K2Zn6O7 (space group P42/mnm) | r2SCAN meta-GGA | distance to the next valence band 0.00 eV
Ca<sub>3</sub>Ga<sub>11</sub> (space group Immm) | r2SCAN meta-GGA | formation energy -0.4 eV per atom
Cs<sub>2</sub>SrU<sub>2</sub>S<sub>7</sub> (space group I4/mmm) | r²SCAN+rVV10 | energy above hull 39 meV/atom | cohesive energy 4.82 eV/atom | density 4.75 g/cm³ | formation energy with spin-orbit coupling -1.751 eV/atom
Ag2CdSiTeSe3 (space group Cm) | GW (G₀W₀@r²SCAN) | calculated band gap 1.4 eV
BaCoAs<sub>2</sub> (space group Fmm2) | r2SCAN meta-GGA | field gradient Vzz (Ba) -8.76 ×10²¹ V/m² | field gradient's asymmetry (Ba) 0.03 | quadrupole coupling size (Ba) 50.0 MHz | highest NQR line (Ba) 25.0 MHz | field gradient Vzz (Co) -3.16 ×10²¹ V/m² | field gradient's asymmetry (Co) 0.53
LiGdSi<sub>2</sub> (space group Pnma) | r2SCAN meta-GGA | net magnetic moment 1.8 μB per atom
KOsSbO<sub>6</sub> (space group Imma) | r2SCAN meta-GGA | calculated band gap 0.0 eV
Li2MgUTe4 (space group P2/m) | r²SCAN+rVV10 | formation energy -1.0 eV per atom
CsMg<sub>3</sub>ZnP<sub>3</sub> (space group Pmm2) | r2SCAN meta-GGA | formation energy -0.7 eV per atom
Rb<sub>2</sub>KAsBr<sub>6</sub> (space group Fm-3m) | r²SCAN + spin-orbit coupling | valence spin splitting 0.00 meV | valence spin splitting coefficient α 0.00 eV Å | conduction spin splitting 0.00 meV | conduction spin splitting coefficient α 0.00 eV Å
LaMnGeO<sub>5</sub> (space group P-1) | r²SCAN+U | volume 13 Å³ per atom
PbBiF<sub>7</sub> (space group P2<sub>1</sub>) | HSE06 hybrid DFT | calculated least direct gap 3.59 eV | calculated band gap with spin-orbit coupling 3.10 eV | calculated least direct gap with spin-orbit coupling 3.43 eV
Tl<sub>5</sub>SbS<sub>4</sub>Cl<sub>2</sub> (space group Amm2) | r²SCAN+rVV10 | mean electron effective mass 0.35 electron masses
RhPdCuIn (space group F-43m) | r2SCAN meta-GGA | shear modulus 58.8 GPa | Young's modulus 158 GPa | Poisson ratio 0.35 | density 10.8 g/cm³ | hydrostatic bulk modulus 172 GPa | universal anisotropy index 1.6
C<sub>16</sub>H<sub>12</sub>N<sub>2</sub>S (space group P-1) | r²SCAN+rVV10 | distance to the next valence band 0.14 eV
HfNb<sub>3</sub>C<sub>4</sub> (space group Cmmm) | r2SCAN meta-GGA | shear modulus 211 GPa | Young's modulus 512 GPa | Poisson ratio 0.21 | density 9.10 g/cm³ | hydrostatic bulk modulus 296 GPa | universal anisotropy index 0.14
Hf<sub>3</sub>CBi (space group Cmcm) | r2SCAN meta-GGA | interband ε2 (0.5 eV) 45 | interband ε2 (0.75 eV) 46 | interband ε2 (1 eV) 34 | interband ε2 (1.25 eV) 25 | interband ε2 (1.5 eV) 20 | interband ε2 (2 eV) 16
Ta<sub>6</sub>Nb<sub>5</sub> (space group C2/m) | r2SCAN meta-GGA | elastic constant (C11) 253 GPa | elastic constant (C12) 150 GPa | elastic constant (C13) 162 GPa | elastic constant (C22) 253 GPa | elastic constant (C23) 166 GPa | elastic constant (C33) 245 GPa
HgZnSe<sub>2</sub> (space group I-42d) | r²SCAN+rVV10 | bulk modulus 60 GPa
LaLuO2 (space group R-3m) | r2SCAN meta-GGA | absorption of a small sphere in water (400 to 700 nm) 46 μm²/μm³ | absorption of a small sphere in water (700 to 1350 nm) 3.2 μm²/μm³
Fe<sub>3</sub>Rh<sub>2</sub> (space group P4/mmm) | r2SCAN meta-GGA | mean Bader basin volume (Fe) 10.8 Å³ | mean Bader basin volume (Rh) 16.4 Å³
V<sub>2</sub>PtGa (space group P4/mmm) | r2SCAN meta-GGA (remark: metallic, and in good metals electrons carry most of the heat) | electronic thermal conductivity by Wiedemann Franz at 300 K 26 W/(m K) | bulk over shear modulus 3.66 | longitudinal sound speed 4.61 km/s | transverse sound speed 2.06 km/s | mean sound speed 2.33 km/s | Debye temperature 285 K | minimum lattice thermal conductivity 0.82 W/(m K)
Fe4AlGe (space group Pmc21) | r2SCAN meta-GGA | field gradient Vzz (Al) -1.35 ×10²¹ V/m² | field gradient's asymmetry (Al) 0.18 | quadrupole coupling size (Al) 4.79 MHz | highest NQR line (Al) 1.43 MHz | field gradient Vzz (Ge) -3.27 ×10²¹ V/m² | field gradient's asymmetry (Ge) 0.28
Sr2Ca6IrPt (space group Fm-3m) | r2SCAN meta-GGA | interband ε2 (0.5 eV) 19 | interband ε2 (0.75 eV) 31 | interband ε2 (1 eV) 39 | interband ε2 (1.25 eV) 20 | interband ε2 (1.5 eV) 11 | interband ε2 (2 eV) 10